Calculated properties

NaLiMg2F6 [Immm]; DFT-r2SCAN; density: 3.01 g cm⁻³; formation energy with respect to competing phases: 33 meV/atom; cohesive energy: 4.64 eV atom⁻¹
RbC3F [R-3m]; r2SCAN+rVV10; density: 3.12 g cm⁻³; cohesive energy: 6.03 eV atom⁻¹
(C4H8O2)(Br2) [C2/m]; DFT-r2SCAN; density: 2.23 g cm⁻³; formation energy with respect to competing phases: 251 meV/atom; cohesive energy: 3.89 eV atom⁻¹
ZnF2 [Pa-3]; r2SCAN+rVV10; density: 5.51 g cm⁻³; formation energy with respect to competing phases: 22 meV/atom; cohesive energy: 3.75 eV atom⁻¹; vs measured: ZnF2 (P42/mnm): cohesive energy = 244.8 kcal/mol; ZnF2 (tetragonal, P42/mnm): density = 4.84 g/cm³
ReTcBr8 [Pc]; r2SCAN+rVV10; density: 5.41 g cm⁻³; formation energy with respect to competing phases: 13 meV/atom; cohesive energy: 3.12 eV atom⁻¹
CsPd3Bi5 [P6mm]; DFT-r2SCAN; density: 8.78 g cm⁻³; formation energy with respect to competing phases: 0 meV/atom; cohesive energy: 3.03 eV atom⁻¹; density of states at the Fermi level: 0.25 per eV per atom
B2AsN [I-42d]; DFT-r2SCAN; density: 4.91 g cm⁻³; formation energy with respect to competing phases: 599 meV/atom; cohesive energy: 5.16 eV atom⁻¹
Ti3Br8 [C2]; r2SCAN+rVV10; density: 4.44 g cm⁻³; formation energy with respect to competing phases: -20 meV/atom; cohesive energy: 3.86 eV atom⁻¹
CsYZnSe3 [Cmcm]; DFT-r2SCAN; density: 4.75 g cm⁻³; formation energy with respect to competing phases: -32 meV/atom; cohesive energy: 3.98 eV atom⁻¹; vs measured: density = 4.864 g/cm³ (orthorhombic, single crystal, 153 K, X-ray density)
KBiO2 [C2/c]; r2SCAN+rVV10; density: 6.31 g cm⁻³; formation energy with respect to competing phases: -46 meV/atom; cohesive energy: 3.84 eV atom⁻¹
K2SiO3 [Cmcm]; DFT-r2SCAN; density: 2.59 g cm⁻³; formation energy with respect to competing phases: 15 meV/atom; cohesive energy: 5.00 eV atom⁻¹; vs measured: K2SiO3 (orthorhombic): density = 2.417 g/cm³
Cs2KYBr6 [P42/m]; r2SCAN+rVV10; density: 4.06 g cm⁻³; formation energy with respect to competing phases: 4 meV/atom; cohesive energy: 3.70 eV atom⁻¹
ScVH6 [P4/mmm]; DFT-PBEsol; density: 3.79 g cm⁻³; density of states at the Fermi level: 0.38 per eV per atom
MnCrO4 [Pc]; r2SCAN+U; density: 4.63 g cm⁻³
PdMoO4 [C2/c]; DFT-r2SCAN; density: 5.56 g cm⁻³; formation energy with respect to competing phases: 36 meV/atom; cohesive energy: 5.05 eV atom⁻¹
LuBi(BO3)2 [P21/m]; DFT-r2SCAN; density: 7.58 g cm⁻³; formation energy with respect to competing phases: 74 meV/atom; cohesive energy: 6.19 eV atom⁻¹
MnTi3N3 [P4/mmm]; DFT-r2SCAN; density: 5.61 g cm⁻³; formation energy with respect to competing phases: 51 meV/atom; cohesive energy: 6.14 eV atom⁻¹; density of states at the Fermi level: 0.50 per eV per atom
Li4Rh2ZnPb [I-42d]; DFT-r2SCAN; density: 7.20 g cm⁻³; formation energy with respect to competing phases: 33 meV/atom; cohesive energy: 3.00 eV atom⁻¹; density of states at the Fermi level: 0.36 per eV per atom
ScZr2Br2Cl5 [P1]; r2SCAN+rVV10; density: 3.67 g cm⁻³; formation energy with respect to competing phases: 14 meV/atom; cohesive energy: 4.64 eV atom⁻¹
CoWN2 [P63/mmc]; DFT-r2SCAN; density: 11.65 g cm⁻³; formation energy with respect to competing phases: 0 meV/atom; cohesive energy: 5.92 eV atom⁻¹; density of states at the Fermi level: 0.02 per eV per atom
TaOsSb [F-43m]; DFT-PBE; density: 13.55 g cm⁻³; formation energy with respect to competing phases: -41 meV/atom; cohesive energy: 6.63 eV atom⁻¹
Na3CuFe2O6 [C2/m]; r2SCAN+U; density: 4.51 g cm⁻³; formation energy with respect to competing phases: 21 meV/atom
Na2Cr2O7 [P-31m]; DFT-PBE; density: 2.23 g cm⁻³; cohesive energy: 4.82 eV atom⁻¹; vs measured: Na2Cr2O7 (P-1): density = 2.52 g/cm³ (286 K), cohesive energy = 4730.6 kJ/mol (enthalpy of atomisation at 298 K)
CoRhI6 [R3]; r2SCAN+rVV10; density: 6.04 g cm⁻³; formation energy with respect to competing phases: 2 meV/atom; cohesive energy: 2.71 eV atom⁻¹